Calculated properties

SevenNet-l3i5 (machine-learned potential) gives tetragonal Pt4RhNi3 (I4/mmm, tetragonal) a GH of 81.16 GPa, a Young's modulus E in the Hill approximation of 218.2 GPa, a C11 of 373.3 GPa, a C12 of 144.1 GPa, a C13 of 198.0 GPa and a C33 of 281.3 GPa. PBEsol gives tetragonal AgAu4 (I4/m, tetragonal) an enthalpy of formation of 0.0 eV per atom. r2SCAN gives cubic AuFe4Mo (F-43m, cubic) (+2% biaxial strain parallel to (001), zero out-of-plane strain) (remark: doubtful) a net magnetic moment μ of 1.4 μ_B/atom. rev-vdW-DF2 predicts that hexagonal krypton (Kr) (P6_3/mmc, hexagonal) has an onset of the high-absorption region (α ≥ 10/μm) of 7.681 eV, a reflectance R at λ = 589 nm of 3.909 %, a real part of the complex refractive index at 589 nm of 1.493, an extinction coefficient k at 589 nm of 0.000, a real part of the complex refractive index at 193 nm of 1.667 and an extinction coefficient k at 193 nm of 0.000. Experimentally, Kr (solid, Fm-3m) has a refractive index of 1.346 (at 546.1 nm, solid at the triple point). PET-OMat-S (machine-learned potential) gives tetragonal lithium orthoantimonate (Li3SbO4) (I4/mmm, tetragonal) a bulk modulus B of 95 GPa. PBEsol predicts that orthorhombic MgLi2Br4 (Cmmm, orthorhombic) has a CBM effective mass of 0.30 m_e. mBEEF predicts that orthorhombic AuCrSc2C (Cmmm, orthorhombic) (up-up-down magnetic order) (remark: doubtful: it includes the strain energy of another functional's geometry) has a relative energy (ferromagnetic start = 0) of 17.77 meV per Cr atom. HSE06 gives orthorhombic Ti4Ba3SrO12 (Amm2, orthorhombic) (in the unit cell of SrPb3Ti4O12) a calculated smallest valence-to-conduction band gap at the same k-point of 3.364 eV.